Calculated properties

When LiSbSe2 in Fd-3m (carriers: both) is calculated with hybrid DFT (HSE06), the minimum vertical separation between the two lowest conduction bands near the CBM (HSE06, up to 5 eV) is 0.26 eV, the HSE06 hole effective mass along the lightest direction is 0.75 m₀, the mh* in the heaviest direction (HSE06) is 0.75 m₀, the assured hole density-of-states effective mass (HSE06) is 6.19 m₀, the hole Fermi surface complexity factor (HSE06) is 23.5 and the assured hole complexity factor calculated with the HSE06 hybrid functional is 23.5.
We ran hybrid DFT (HSE06) on GaGeSe in P-3m1 and found that its minimum vertical separation between the two lowest conduction bands near the CBM (HSE06, up to 5 eV) is 1.05 eV and its average in-plane electron effective mass (HSE06) is 0.14 m₀.
We ran hybrid DFT (HSE06) on Hg3V2O6 (mercury vanadium oxide) in P-1 (carriers: electrons) and found that its minimum vertical separation between the two lowest conduction bands near the CBM (HSE06, up to 5 eV) is 0.07 eV.
When Cd2TeS in R3m (carriers: both) is calculated with hybrid DFT (HSE06), the minimum vertical separation between the two lowest conduction bands near the CBM (HSE06, up to 5 eV) is 2.23 eV, the HSE06 hole effective mass along the lightest direction is 0.21 m₀, the mh* in the heaviest direction (HSE06) is 4.40 m₀, the assured hole density-of-states effective mass (HSE06) is 0.49 m₀, the hole Fermi surface complexity factor (HSE06) is 1.9 and the assured hole complexity factor calculated with the HSE06 hybrid functional is 1.9.
When AlSi8As in R3m is calculated with hybrid DFT (HSE06), the minimum vertical separation between the two lowest conduction bands near the CBM (HSE06, up to 5 eV) is 0.13 eV.
We ran hybrid DFT (HSE06) on HfOS in I4/m (carriers: electrons) and found that its minimum vertical separation between the two lowest conduction bands near the CBM (HSE06, up to 5 eV) is 0.37 eV and its limited conduction-band DOS effective mass from HSE06 is 1.73 m₀.
When GaCsS2-mC16 is calculated with hybrid DFT (HSE06), the minimum vertical separation between the two lowest conduction bands near the CBM (HSE06, up to 5 eV) is 0.32 eV and the limited conduction-band DOS effective mass from HSE06 is 0.33 m₀.
When Ga2CaSi2As4 in R-3m (carriers: electrons) is calculated with hybrid DFT (HSE06), the minimum vertical separation between the two lowest conduction bands near the CBM (HSE06, up to 5 eV) is 0.32 eV and the limited conduction-band DOS effective mass from HSE06 is 0.65 m₀.
We ran hybrid DFT (HSE06) on Ag8SF6 in R-3 and found that its minimum vertical separation between the two lowest conduction bands near the CBM (HSE06, up to 5 eV) is 2.71 eV, its average effective mass of the heavier carrier (HSE06) is 1.63 m₀ and its electron–hole directional contrast (HSE06) is 1.0.
We ran hybrid DFT (HSE06) on GeSiAs in R-3m and found that its minimum vertical separation between the two lowest conduction bands near the CBM (HSE06, up to 5 eV) is 0.20 eV and its limited conduction-band DOS effective mass from HSE06 is 1.10 m₀.
We ran hybrid DFT (HSE06) on AlSi4C4N in Pmc21 and found that its minimum vertical separation between the two lowest conduction bands near the CBM (HSE06, up to 5 eV) is 0.24 eV.
When HfSeS in P3m1 is calculated with hybrid DFT (HSE06), the minimum vertical separation between the two lowest conduction bands near the CBM (HSE06, up to 5 eV) is 2.71 eV and the average in-plane electron effective mass (HSE06) is 0.43 m₀.
We ran hybrid DFT (HSE06) on InLiSeS in P3m1 (carriers: electrons) and found that its minimum vertical separation between the two lowest conduction bands near the CBM (HSE06, up to 5 eV) is 2.76 eV.
When TaRhGe (tantalum rhodium germanide) in F-43m is calculated with hybrid DFT (HSE06), the minimum vertical separation between the two lowest conduction bands near the CBM (HSE06, up to 5 eV) is 0.42 eV.
We ran hybrid DFT (HSE06) on ThZrSe6 (thorium zirconium selenide) in Pm (carriers: electrons) and found that its minimum vertical separation between the two lowest conduction bands near the CBM (HSE06, up to 5 eV) is 0.26 eV and its limited conduction-band DOS effective mass from HSE06 is 0.75 m₀.
We ran hybrid DFT (HSE06) on ScInS2 (scandium indium sulfide) in R-3m and found that its minimum vertical separation between the two lowest conduction bands near the CBM (HSE06, up to 5 eV) is 0.55 eV and its limited conduction-band DOS effective mass from HSE06 is 1.50 m₀.
When ordered GaSe0.5S0.5 in P63mc is calculated with hybrid DFT (HSE06), the minimum vertical separation between the two lowest conduction bands near the CBM (HSE06, up to 5 eV) is 0.28 eV and the limited conduction-band DOS effective mass from HSE06 is 1.41 m₀.
When Sb2TeS2 in Pnma (carriers: electrons) is calculated with hybrid DFT (HSE06), the minimum vertical separation between the two lowest conduction bands near the CBM (HSE06, up to 5 eV) is 0.05 eV and the limited conduction-band DOS effective mass from HSE06 is 0.83 m₀.
We ran hybrid DFT (HSE06) on ordered CdSe0.2S0.8 in R3m and found that its minimum vertical separation between the two lowest conduction bands near the CBM (HSE06, up to 5 eV) is 1.05 eV and its limited conduction-band DOS effective mass from HSE06 is 0.16 m₀.
We ran hybrid DFT (HSE06) on ScAlO3 (scandium aluminum oxide) in C2/m and found that its minimum vertical separation between the two lowest conduction bands near the CBM (HSE06, up to 5 eV) is 0.27 eV and its limited conduction-band DOS effective mass from HSE06 is 1.11 m₀.